* Zn2AlO2N (Cmc21): DFT (r2SCAN) one-dimensional r.m.s. amplitude of vibration of zinc atoms at 298 K 0.078 Å, one-dimensional r.m.s. amplitude of vibration of aluminum atoms at 298 K 0.065 Å, one-dimensional r.m.s. amplitude of vibration of oxygen atoms at 298 K 0.074 Å, one-dimensional r.m.s. amplitude of vibration of nitrogen atoms at 298 K 0.071 Å